When PdCoFe2 (P4/mmm, tetragonal) (-0.5% biaxial strain in the (001) plane) is calculated with EAM (force field), the elastic strain energy is 0.056 meV atom⁻¹ and the half-trace of the in-plane stress tensor (compression negative) is -0.167 GPa.
We ran PBEsol on NbSi (Cmmm) and found that its atomic volume is 15.4 Å3/atom.